DFT results

crystal	symmetry	case	theory	remark	result
orthorhombic zirconium tin sulfide (ZrSnS4)	Imma, No. 74	(1 1 0) facet, t_film = 10.2 Å	PBEsol	-	ionization energy 6.00 eV
rock-salt SrTe	-	As_Te defect, 1/16 substitution	LDA	doubtful: it includes the strain energy of another functional's geometry	substitution energy 2.21 eV